[one-shot HSE06 on r²SCAN+rVV10 orbitals and geometries] isolated HfO2(100) slab of 8 cation layers cleaved from the bulk polar orthorhombic Pmn21 phase, indexing cell 3.4 Å × 5.1 Å × 3.8 Å, H2O uptake of 3 per 39 Å² per side (remark: not checked against measurements; sensitive to the arrangement of H; the k-mesh can miss a band edge): χ (bulk CBM, two-surface average) = 1.23 eV
[one-shot HSE06 on r²SCAN+rVV10 orbitals and geometries] free-standing 6-cation-layer (100) slab of body-centred tetragonal P42/mnm AlN, indexing cell 5.3 × 5.3 × 3.1 Å, surface cell 2×1, H2O coverage per face: 2 per 33 Å² (remark: not checked against measurements; sensitive to the arrangement of H; the k-mesh can miss a band edge): χ (bulk CBM, two-surface average) = 1.96 eV
[r²SCAN+rVV10] freestanding Hf0.5Zr0.5O2 membrane with (100) faces and 6 cation layers, derived from the centrosymmetric Pbcn polymorph, indexing cell 4.9 × 5.7 × 5.2 Å, alternate-plane Hf/Zr order, substitution per face: 1 NH for O per 30 Å² (remark: not checked against measurements; it may have no barrier to the lower form; sensitive to the arrangement of H; only metastable; the k-mesh can miss a band edge): χ (bulk CBM, two-surface average) = 1.61 eV
[r²SCAN+rVV10] freestanding ZrO2 membrane with (011) faces and 7 cation layers, derived from the centrosymmetric Pbcn polymorph, indexing cell: 5.0 × 5.6 × 5.2 Å, adsorbates: none (remark: not checked against measurements; the Pbcn crystal isn't quite a minimum; it may have no barrier to the lower form; only metastable; the k-mesh can miss a band edge): E_vac − E_CBM averaged over both faces = 1.67 eV
[one-shot HSE06 on r²SCAN+rVV10 orbitals and geometries] isolated slab of 6 cation layers cleaved from bulk rutile TiO2 (P42/mnm) along the (110) plane, 2×1 cell, bare, doped with 2 N for O and 1 O vacancy per 38 Å² cell, dopants in the middle layers (remark: not checked against measurements; one-shot gaps come out too wide in this compound; the k-mesh can miss a band edge): electron affinity Eea of the termination with the higher vacuum energy = 4.60 eV, χ (surface with lower E_vac) = 4.40 eV, theoretical band-gap energy (counting any surface states) = 3.6 eV
[r²SCAN+rVV10] slab model of the monoclinic HfO2 (001) surface (P21/c, free-standing, 6 cation layers), 1 Ti (on Hf) per 53 Å² 2×1 cell, clean faces, dopants in the first cation layer (remark: not checked against measurements; includes a lasting rearrangement of the host; the k-mesh can miss a band edge): electron affinity Eea of the film face nearer the dopant atoms = 4.33 eV, theoretical band-gap energy (counting any surface states) = 3.1 eV